Calculated properties

## Nd2NCl3 (Pbcn)
r2SCAN results
per-atom electron population of the occupied Nd(5d) states: 1.5
occupied Nd 5d band centre relative to the VBM: -2.08 eV
per-atom electron population of the occupied N(2p) states: 4.0
occupied N 2p band centre relative to the VBM: -0.52 eV
per-atom electron population of the occupied Cl(3p) states: 5.5
occupied Cl 3p band centre relative to the VBM: -2.79 eV

## NaTiNbSe4 (Cm)
r2SCAN results
per-atom electron population of the occupied Ti(3d) states: 2.7
mean energy of the filled titanium 3d states measured from the Fermi level: -2.62 eV
per-atom electron population of the occupied Nb(4d) states: 4.0
per-atom electron population of the occupied Se(4p) states: 4.6
mean energy of the filled selenium 4p states measured from the Fermi level: -3.28 eV

## Ta3Au (P4/mmm)
r2SCAN results
per-atom electron population of the occupied Ta(5d) states: 4.1
mean energy of the filled tantalum 5d states measured from the Fermi level: -2.12 eV
per-atom electron population of the occupied Au(5d) states: 9.4
mean energy of the filled gold 5d states measured from the Fermi level: -5.54 eV

## KAg2AsSe3S (Cm)
r2SCAN+rVV10 results
per-atom electron population of the occupied As(4p) states: 2.8
per-atom electron population of the occupied Se(4p) states: 4.6
occupied Se 4p band centre relative to the VBM: -2.90 eV
per-atom electron population of the occupied S(3p) states: 4.7
occupied S 3p band centre relative to the VBM: -3.41 eV

## BaSrPdGa (R3m)
r2SCAN+rVV10 results
per-atom electron population of the occupied Ga(4p) states: 2.7
mean energy of the filled gallium 4p states measured from the Fermi level: -1.86 eV

## LuYO3 (Pnma)
r2SCAN results
per-atom electron population of the occupied O(2p) states: 4.9
occupied O 2p band centre relative to the VBM: -2.05 eV

## RbHgBrCl2 (Cmcm)
r2SCAN+rVV10 results
per-atom electron population of the occupied Cl(3p) states: 5.6
occupied Cl 3p band centre relative to the VBM: -2.08 eV

## Li2Si (R-3m)
r2SCAN results
per-atom electron population of the occupied Si(3p) states: 3.6
mean energy of the filled silicon 3p states measured from the Fermi level: -2.31 eV

## CsRb2PdCl5 (P4/mbm)
r2SCAN+rVV10 results
per-atom electron population of the occupied Cs(5p) states: 6.0
occupied Cs 5p band centre relative to the VBM: -6.62 eV
per-atom electron population of the occupied Rb(4p) states: 6.0
occupied Rb 4p band centre relative to the VBM: -8.96 eV
per-atom electron population of the occupied Pd(4d) states: 8.8
occupied Pd 4d band centre relative to the VBM: -1.51 eV

## La2Rh3Ir2B4 (Fmmm)
r2SCAN results
per-atom electron population of the occupied La(5d) states: 2.0
mean energy of the filled lanthanum 5d states measured from the Fermi level: -3.35 eV
per-atom electron population of the occupied La(4f) states: 0.2
mean energy of the filled lanthanum 4f states measured from the Fermi level: -2.50 eV
per-atom electron population of the occupied Rh(4d) states: 8.1
mean energy of the filled rhodium 4d states measured from the Fermi level: -3.38 eV

## IrTe6I3 (R-3c)
r2SCAN+rVV10 results
per-atom electron population of the occupied I(5p) states: 5.3
occupied I 5p band centre relative to the VBM: -1.88 eV

## GaRhO4 (P21/c)
r2SCAN results
per-atom electron population of the occupied O(2p) states: 4.8
mean energy of the filled oxygen 2p states measured from the Fermi level: -3.28 eV

## ScHfInAl (P4mm)
r2SCAN results
per-atom electron population of the occupied Sc(3d) states: 1.9
mean energy of the filled scandium 3d states measured from the Fermi level: -1.42 eV
per-atom electron population of the occupied Hf(5d) states: 3.1
mean energy of the filled hafnium 5d states measured from the Fermi level: -1.89 eV
per-atom electron population of the occupied In(5s) states: 1.1
mean energy of the filled indium 5s states measured from the Fermi level: -6.14 eV

## Ba2Au3Sb (Fmmm)
r2SCAN results
per-atom electron population of the occupied Ba(5p) states: 6.0
mean energy of the filled barium 5p states measured from the Fermi level: -13.92 eV
per-atom electron population of the occupied Au(5d) states: 9.8
mean energy of the filled gold 5d states measured from the Fermi level: -4.41 eV
per-atom electron population of the occupied Sb(5s) states: 1.8
mean energy of the filled antimony 5s states measured from the Fermi level: -9.23 eV

## ZrPd6Au2 (P42/mnm)
r2SCAN results
per-atom electron population of the occupied Zr(4d) states: 2.8
mean energy of the filled zirconium 4d states measured from the Fermi level: -3.36 eV
per-atom electron population of the occupied Pd(4d) states: 9.3
mean energy of the filled palladium 4d states measured from the Fermi level: -2.58 eV
per-atom electron population of the occupied Au(5d) states: 9.6
mean energy of the filled gold 5d states measured from the Fermi level: -4.64 eV

## Ca4Ir6O19 (I23)
r2SCAN results
per-atom electron population of the occupied Ir(5d) states: 6.4
mean energy of the filled iridium 5d states measured from the Fermi level: -4.31 eV
per-atom electron population of the occupied O(2p) states: 4.9
mean energy of the filled oxygen 2p states measured from the Fermi level: -3.99 eV